Computed values

When a pair made of a phosphorus atom occupying a silicon lattice site and a fluorine atom occupying an oxygen lattice site in low quartz (SiO2) (charge -1, spin 1/2, about C1 symmetry, nucleus: O with 2 Si at 1.60 to 1.67 Å, 3.69 Å from the atom with the most spin) is calculated with HSE06 (remark: this charge is never the stable one), the a_iso(¹⁷O) is -23.1 MHz, the oxygen-17 anisotropic hyperfine constant b, defined by A∥ = a + 2b is -5.02 MHz, the ¹⁷O nuclear quadrupole coupling e²Qq/h is -4.83 MHz, the quadrupolar asymmetry parameter η_Q is 0.58, the site spin magnetisation (Voronoi-cell integration) is 0.034 electrons and the s-projected spin magnetization within the atom's PAW sphere is 0.003 electrons.
When an oxygen–hafnium divacancy in HfO2 (space group Pca2_1, orthorhombic) (charge -3, spin 1/2, on the O site with 3 Hf at a mean 2.10 Å, about C1 symmetry, nucleus: O with 4 Hf at 2.12 to 2.24 Å, 2.24 Å from the atom with the most spin) is calculated with HSE06 (remark: the electron may be partly the host's own), the a_iso(¹⁷O) is -15.5 MHz, the oxygen-17 anisotropic hyperfine constant b, defined by A∥ = a + 2b is -1.35 MHz, the ¹⁷O nuclear quadrupole coupling e²Qq/h is -1.40 MHz, the quadrupolar asymmetry parameter η_Q is 0.22, the site spin magnetisation (Voronoi-cell integration) is 0.013 electrons and the s-projected spin magnetization within the atom's PAW sphere is 0.002 electrons.